First-principles data

LaTi2Si2C in P4/mmm by PBEsol+DMFT → maximum PM-phase persistent d-shell moment 0.123 Bohr magnetons, largest instantaneous d-shell moment m_inst 1.551 Bohr magnetons, mass enhancement m*/m 1.108
W2Mo in Fmmm by PBEsol+DMFT → maximum PM-phase persistent d-shell moment 0.077 Bohr magnetons, largest instantaneous d-shell moment m_inst 1.729 Bohr magnetons, mass enhancement m*/m 1.038
NiAs-type NbS, started as NiAs type by PBEsol+DMFT → maximum PM-phase persistent d-shell moment 0.118 Bohr magnetons, largest instantaneous d-shell moment m_inst 1.687 Bohr magnetons, mass enhancement m*/m 1.111
LuNi4Al in F-43m by PBEsol+DMFT → maximum PM-phase persistent d-shell moment 0.082 Bohr magnetons, largest instantaneous d-shell moment m_inst 1.018 Bohr magnetons, mass enhancement m*/m 1.424